crystal	system	method	remark	log10 of the rate constant of crossing the barrier in s⁻¹ (400 °C)	log10 of the rate constant of crossing the barrier in s⁻¹ (600 °C)	log10 of the rate constant of crossing the barrier in s⁻¹ (800 °C)	log10 of the rate constant of crossing the barrier in s⁻¹ (1000 °C)
otherwise H-covered Si(001)-2×1	reaction SiCl3* + H* → SiCl2* + HCl(g) (elimination from an adsorbed fragment; the group's Cl leaves with the other site's H, and its Si atom bonds to that site) at the two atoms of one dimer (Si-SiCl3 and Si-H), 2.36 nm² cell	transition-state theory on ωB97M-V//r²SCAN+rVV10 with a CCSD(T) cluster correction	not checked against measurements	-11.0	-5.4	-1.8	0.6